When PdAuAgCu (P4mm) is calculated with DFT (r2SCAN), the ΔH<sub>f</sub> is -0.10 eV atom⁻¹.